r2SCAN+rVV10 predicts that MgZn2O3 (Imm2) has a G of 43 GPa and a modulus of elasticity in tension of 116 GPa.

r2SCAN+rVV10 gives SbTeSe (C2/m) a volume of 30.5 Å3/atom.

r2SCAN+rVV10 predicts that MgCd2S3 (Cmc21) has a magnetic moment of 0.00 μB/atom.

r2SCAN meta-GGA gives a (5 1 0)-oriented surface of Sc5Se2 (C2/c) an E_vac − E_F of 3.25 eV.

When SrC2 (I4/mmm) is measured, the formation enthalpy is -18 kcal/mol (298 K). the RPA on formation and cohesion (on r2SCAN's orbitals) gives tetragonal SrC2 (I4/mmm) a RPA cohesive energy of 5.49 eV per atom and a RPA-calculated E_form of -0.24 eV per atom.

r2SCAN meta-GGA gives Mg2ScSbO6 (R3) a bulk modulus B_0 of 158 GPa.

r2SCAN meta-GGA gives double perovskite Ba2CaOsO6 an E_form of -2.53 eV per atom.

r2SCAN meta-GGA predicts that Sr2Pt2Ge (C2/c) has an E_form of -0.93 eV per atom.

r2SCAN meta-GGA gives LiAl(PO4)(OH) (P-1) an E_form of -2.56 eV per atom.

HSE06 hybrid DFT predicts that MgCN2 (I-42d) has a computed VBM–CBM gap of 5.46 eV.

HSE06 hybrid DFT gives AgCuCdSiSe4 (I-4) a computed VBM–CBM gap of 1.38 eV.

r2SCAN+rVV10 gives a (11-20)-oriented surface of rhombohedral GeTe a γ_surf of 0.47 J/m².

r2SCAN+rVV10 gives Li2AuBi (F-43m) a bulk modulus B_0 of 56 GPa.

AFQMC on cohesion (against r2SCAN) gives chalcopyrite MgSiAs2 (I-42d) a change in cohesive energy on going from DFT to auxiliary-field QMC of 0.01 eV per atom.

r2SCAN+rVV10 predicts that La4BiTe3 (I4/mmm) has a volume of 34.4 Å3/atom.

r2SCAN meta-GGA gives a (21-31)-oriented surface of Sc3AlO6 (R-3) an ionization energy of 6.06 eV.